Simulation summary

r2SCAN predicts that the (012) surface of NbW9 (space group P-1) has a specific surface energy of 3.45 J/m^2.
r2SCAN+rVV10 predicts that tetragonal CoSn2(110) grown on orthorhombic MoO3(100) (remark: this method failed a lab check: work of separation) has an ideal work of separation (W_sep) of 0.656 J/m^2.
r2SCAN predicts that the tetragonal Ca3MgHf2Zr2O12 (001) surface (space group No. 86) has a specific surface energy of 1.82 J/m^2.
r2SCAN+rVV10 with HSE06 band edges predicts that cubic RbF(100)/orthorhombic CoAsS(010) has a valence band offset of the film with respect to the substrate of -1.45 eV and a conduction band offset of the film with respect to the substrate of 4.50 eV.
r2SCAN+rVV10 with HSE06 band edges gives cubic NaBr(100)/cubic CsPbF3(100) a valence band offset of the film with respect to the substrate of -1.32 eV and a conduction band offset of the film with respect to the substrate of 1.25 eV.
r2SCAN+rVV10 predicts that P42/mnm IrO2(100) on Fm-3m Li2Te(110), fit 2 has a shortest nearest-neighbour distance across the interface of 1.80 Å and an interface dipole barrier of 1.61 eV.
r2SCAN+rVV10 predicts that tetragonal mercury thorium telluride HgTh6Te5 (space group No. 123) has a decomposition energy ΔE_d (compound minus competing phases) of 76 meV per atom, an energy of cohesion of 5.32 eV/atom and an electronic density of states at the Fermi level N(E_F) of 1.01 per eV per atom.
HSE06 + spin-orbit coupling gives In0.375Ga0.625As/In0.5625Al0.3125Ga0.125P on In0.125Ga0.875As(001) a valence band offset of the first layer with respect to the second layer of 0.727 eV and a calculated energy gap of the first layer of 0.792 eV.
r2SCAN+rVV10 predicts that cubic ZrRu(110) grown on rhombohedral RbIO3(11-20) (remark: this method failed a lab check: work of separation) has an ideal work of separation (W_sep) of 3.35 J/m^2.
DD-r2SCANH with spin-orbit coupling gives BaCuAlSi2S7 (space group P31) a DD-r2SCANH minimum direct gap minus fundamental gap of 0.00 eV.
r2SCAN+rVV10 gives the Sb(01-12)/ML GaTe junction an unrelaxed separation energy per unit area of 0.280 J/m^2, an interlayer distance of 3.59 Å, a work function Φ of the contact of 4.30 eV and a vacuum level shift on adding the 2D layer of -0.0617 eV.
r2SCAN+rVV10 with HSE06 band edges gives P63/mmc Tl(10-10) on P21/m ZrSe3(001) (remark: this method failed a lab check: a barrier's change between two metals on one substrate) a Schottky barrier to the conduction band of 0.407 eV and a Schottky barrier to the valence band of 0.540 eV.
r2SCAN+rVV10 with HSE06 band edges gives tetragonal MgF2(100)/monoclinic In2Ge2O7(110) a valence band offset of the film with respect to the substrate of -2.84 eV and a conduction band offset of the film with respect to the substrate of 2.91 eV.
r2SCAN+rVV10 predicts that cubic ZrC(100) grown on cubic LuS(100) has an ideal work of separation (W_sep) of 1.39 J/m^2, a shortest nearest-neighbour distance across the interface of 2.52 Å and a ΔΦ (film relative to the substrate) of 1.65 eV.
HSE06 + spin-orbit coupling gives the InGaAs (In content 37.5%)–In0.875Ga0.125As0.0625P0.9375 heterointerface on In0.375Ga0.625As(001) a conduction band offset of the second layer with respect to the first layer of 0.242 eV, a valence band offset of the first layer with respect to the second layer of 0.384 eV, a calculated energy gap of the first layer of 0.743 eV and a calculated energy gap of the second layer of 1.37 eV.
r2SCAN+rVV10 gives cubic protactinium telluride PaTe (space group No. 221) (remark: the magnetic order is undecided) a max. atomic moment of 1.26 Bohr magnetons, a volume magnetization μ_0M of 0.34 T, a Fermi-level spin polarization magnitude of 8 % and an energy of the lowest non-ferromagnetic order relative to the ferromagnetic state of 2 meV per magnetic atom.
r2SCAN+rVV10 with HSE06 band edges gives Cmcm SrSn(010) on P3221 SiO2(01-11) (remark: this method failed a lab check: a barrier's change between two metals on one substrate) a Schottky barrier to the conduction band of 3.59 eV and a Schottky barrier to the valence band of 4.27 eV.
r2SCAN+rVV10 predicts that trigonal MgI2(0001) grown on trigonal CaMg2As2(0001) has an ideal work of separation (W_sep) of 0.269 J/m^2, a shortest nearest-neighbour distance across the interface of 3.15 Å and an interface dipole barrier of -0.784 eV.
r2SCAN gives tetragonal GaAlTeO6 (space group No. 102) a net magnetic moment μ of 0.00 Bohr magnetons per atom.
r2SCAN+rVV10 predicts that orthorhombic NiGe(001) grown on cubic CaS(100) has a shortest nearest-neighbour distance across the interface of 2.40 Å and an interface dipole barrier of 1.43 eV.
r2SCAN+rVV10 predicts that body-centered tetragonal In(101) grown on tetragonal AgAlS2(101) has a shortest nearest-neighbour distance across the interface of 2.59 Å and an interface dipole barrier of -0.980 eV.
r2SCAN+rVV10 with HSE06 band edges predicts that Fm-3m SrO(100) on F-43m BeSe(100) has a valence band offset of the film with respect to the substrate of -1.94 eV and a conduction band offset of the film with respect to the substrate of -0.501 eV.
r2SCAN+rVV10 predicts that pyrite-type RuSe2(100) grown on trigonal CaMg2As2(10-11) has an ideal work of separation (W_sep) of 0.699 J/m^2, a shortest nearest-neighbour distance across the interface of 2.50 Å and an interface dipole barrier of 0.890 eV.
r2SCAN+rVV10 predicts that cubic CdSe(111)A grown on trigonal Se(10-10) has an ideal work of separation (W_sep) of 0.315 J/m^2, a shortest nearest-neighbour distance across the interface of 3.08 Å and an interface dipole barrier of 0.346 eV.
PBEsol predicts that tetragonal La2Ru2Si2O (space group No. 115) has an enthalpy of formation of -1.32 eV/atom.
r2SCAN+rVV10 with HSE06 band edges gives cubic BaF2(111)/zinc-blende AlSb(111)A, fit 3 a valence band offset of the film with respect to the substrate of -5.84 eV and a conduction band offset of the film with respect to the substrate of 1.44 eV.
a dielectric-dependent hybrid + spin-orbit coupling predicts that the La0.5Bi0.5ScO3–SrZrO3 heterointerface on La0.5Bi0.5ScO3(001) (remark: this method failed a lab check: barrier for electrons) has a conduction band offset of the second layer with respect to the first layer of 0.856 eV.
r2SCAN+rVV10 gives Fm-3m CaS(100) on R-3m KErS2(0001) an ideal work of separation (W_sep) of 0.200 J/m^2, a shortest nearest-neighbour distance across the interface of 3.16 Å and an interface dipole barrier of 0.353 eV.
r2SCAN+rVV10 with HSE06 band edges gives orthorhombic RuSb2(010)/orthorhombic As2SO6(001) a valence band offset of the film with respect to the substrate of 2.47 eV and a conduction band offset of the film with respect to the substrate of -2.73 eV.
r2SCAN+rVV10 predicts that hexagonal MoS2(0001) grown on β-PbF2(111) has an ideal work of separation (W_sep) of 0.301 J/m^2, a shortest nearest-neighbour distance across the interface of 3.01 Å and an interface dipole barrier of -0.0834 eV.
r2SCAN+rVV10 predicts that tetragonal MgF2(110) grown on tetragonal ScVO4(100) has an ideal work of separation (W_sep) of 0.919 J/m^2, a shortest nearest-neighbour distance across the interface of 2.01 Å and an interface dipole barrier of 0.0590 eV.
r2SCAN predicts that Al2O3 with a Pd3Ta metal gate (remark: a learned potential made the glass; this method failed a lab check: effective work function on HfO₂) has a Φ_m,eff of 4.53 eV.